| formula | system | functional | remark | result |
|---|---|---|---|---|
| a-SiO2 with an OH site density of 4.1 sites/nm² | ethanol adsorbed, 1.45 nm² cell | transition-state theory on rev-vdW-DF2//r2SCAN+rVV10 | not checked against measurements; one patch of a glass that a learned potential made; the slab has a lower form | Arrhenius activation energy of molecular desorption (250 °C) 0.88 eV; log10 of the rate constant of molecular desorption in s⁻¹ (150 °C) 6.5; log10 of the rate constant of molecular desorption in s⁻¹ (250 °C) 8.5; log10 of the rate constant of molecular desorption in s⁻¹ (350 °C) 9.9; log10 of the rate constant of molecular desorption in s⁻¹ (450 °C) 10.8 |
| non-crystalline Si3N4 with 4.3 surface NH2 and 4.3 surface NH per square nanometer | tetraisopropoxohafnium adsorbed on a full inhibitor layer of acetic acid (bound by AcOH + NH2* → C2H3O2* + NH3; 4.3 per nm²), less one molecule per cell,, 1.16 nm² cell | transition-state theory on ωB97M-V//r2SCAN+rVV10 | not checked against measurements; crowded by its periodic images; one patch of a glass that a learned potential made; the slab has a lower form; with estimated vibrations | Arrhenius activation energy of molecular desorption (250 °C) 1.49 eV; log10 of the rate constant of molecular desorption in s⁻¹ (150 °C) 5.5; log10 of the rate constant of molecular desorption in s⁻¹ (250 °C) 8.9; log10 of the rate constant of molecular desorption in s⁻¹ (350 °C) 11.2 |
| clean W(110) surface | Hf(NO3)4 adsorbed on a full inhibitor layer of acetylacetone (enol) (bound by Hacac → C5H7O2* + ½ H2; 2.7 per nm²), 1.48 nm² cell | transition-state theory on rev-vdW-DF2//r2SCAN+rVV10 | not checked against measurements; with estimated vibrations | Arrhenius activation energy of molecular desorption (250 °C) 0.62 eV; log10 of the rate constant of molecular desorption in s⁻¹ (150 °C) 10.3; log10 of the rate constant of molecular desorption in s⁻¹ (250 °C) 11.7; log10 of the rate constant of molecular desorption in s⁻¹ (350 °C) 12.6 |
| a-HfO2 with an OH site density of 6.7 sites/nm² | bis(cyclopentadienyl)dimethylhafnium adsorbed on a full inhibitor layer of trimethoxy(propyl)silane (bound by Si(nPr)(OMe)3 + H* → SiC5H13O2* + CH4O; 2.5 per nm²), less one molecule per cell,, 1.19 nm² cell | transition-state theory on ωB97M-V//r2SCAN+rVV10 | not checked against measurements; one patch of a glass that a learned potential made; with estimated vibrations | Arrhenius activation energy of molecular desorption (250 °C) 1.08 eV; log10 of the rate constant of molecular desorption in s⁻¹ (150 °C) 4.9; log10 of the rate constant of molecular desorption in s⁻¹ (250 °C) 7.4; log10 of the rate constant of molecular desorption in s⁻¹ (350 °C) 9.1 |
| clean Ru(0001) surface | MoO2Cl2 adsorbed on a full inhibitor layer of bis(dimethylamino)dimethylsilane (bound by SiMe2(NMe2)2 → SiC6H17N2* + ½ H2; 1.9 per nm²), less one molecule per cell,, 1.57 nm² cell | transition-state theory on optB88-vdW//r2SCAN+rVV10 | not checked against measurements; with estimated vibrations | Arrhenius activation energy of molecular desorption (400 °C) 2.98 eV; log10 of the rate constant of molecular desorption in s⁻¹ (250 °C) -11.3; log10 of the rate constant of molecular desorption in s⁻¹ (400 °C) -4.9; log10 of the rate constant of molecular desorption in s⁻¹ (550 °C) -0.9 |
| a-Al2O3 with an OH site density of 7.2 sites/nm² | Mo(CO)6 adsorbed on a full inhibitor layer of butyl(dimethylamino)dimethylsilane (bound by SiMe2(nBu)(NMe2) + H* → SiC6H15* + C2H7N; 2.7 per nm²), less one molecule per cell,, 1.11 nm² cell | transition-state theory on HSE06-D3(BJ)//r2SCAN+rVV10 | not checked against measurements; one patch of a glass that a learned potential made; the reference layer relaxed to a lower form; the slab has a lower form; with estimated vibrations | Arrhenius activation energy of molecular desorption (250 °C) 0.43 eV; log10 of the rate constant of molecular desorption in s⁻¹ (150 °C) 11.3; log10 of the rate constant of molecular desorption in s⁻¹ (250 °C) 12.3; log10 of the rate constant of molecular desorption in s⁻¹ (350 °C) 12.9 |